{"compound": "amorphous In-Zn oxide (In:Zn = 1:3)", "system": "Zn atom (bonded to 4 O; 3.99 Å from the defect) (the higher in coupling of 2 such) at an O vacancy with one H 3.0 Å away (charge -1; as H on metal; the missing O was bonded to 1 In and 3 Zn; the metals nearest to the vacant site are Zn at 1.4 Å, Zn at 1.5 Å, In at 2.1 Å, Zn at 2.5 Å and Zn at 3.2 Å)", "method": "LAK on r2SCAN geometries", "remark": "such values missed their lab check; a learned potential made the glass; it may ionize in a larger cell; metals trap two of the electrons, and in HSE06 such forms are almost never as stable as charge +1", "⁶⁷Zn quadrupole coupling C_Q (eQV_zz/h) [MHz]": 29.2}
{"compound": "4H-SiC(0001), with one OH on each top Si atom", "system": "band of the O-H stretch of hydrogen-bonded OH bonded to Si (11 modes per cell) at the reacting site before the step O-H* + HfCl4 → O-HfCl3* + HCl, 1.0 nm² cell", "method": "rev-vdW-DF2", "remark": "an idealized termination", "mean length of the bonds involved in the stretch [Å]": 0.983}
{"compound": "Q³ α-cristobalite SiO2(101) surface (4.9 SiOH nm⁻²)", "system": "band of the antisymmetric Hf-O stretch of OH bonded to Hf (one mode per cell) at the reacting site before the step Hf-O-H* + Ti(OMe)4 → Hf-O-Ti(OMe)3* + MeOH (earlier: HfCl4 binds at O-H and loses Cl as HCl, then H2O replaces the grafted group's Cl with OH, releasing HCl (three times)), 1.6 nm² cell", "method": "rev-vdW-DF2", "mean length of the bonds involved in the stretch [Å]": 2.038}
{"compound": "InGaZnO4 (amorphous, quench rate = 270 K/ps)", "system": "random O atom, defect-free", "method": "r2SCAN with a full core hole", "remark": "such values missed their lab check; a learned potential made the glass", "mean O K-edge onset energy of the 8 sites coordinated by 2 In and 1 Ga (at a cross section of 0.25 Mb, 1 eV broadening, aligned to the experimental ZnO peak) [eV]": 531.78, "arithmetic mean of the oxygen K-edge onsets of the 3 sites with bonds to 2 indium, 1 gallium and 1 zinc atoms (defined at 0.25 Mb, 1 eV spectral broadening, energy axis calibrated with the measured ZnO peak) [eV]": 532.20, "mean O K-edge onset energy of the 3 sites coordinated by 2 In and 2 Zn (at a cross section of 0.25 Mb, 1 eV broadening, aligned to the experimental ZnO peak) [eV]": 531.92, "mean O K-edge onset energy of the 5 sites coordinated by 3 In and 1 Zn (at a cross section of 0.25 Mb, 1 eV broadening, aligned to the experimental ZnO peak) [eV]": 531.80, "mean O K-edge onset energy of the 5 sites coordinated by 1 In and 2 Ga (at a cross section of 0.25 Mb, 1 eV broadening, aligned to the experimental ZnO peak) [eV]": 532.43, "arithmetic mean of the oxygen K-edge onsets of the 6 sites with bonds to 1 indium, 1 gallium and 1 zinc atoms (defined at 0.25 Mb, 1 eV spectral broadening, energy axis calibrated with the measured ZnO peak) [eV]": 531.96}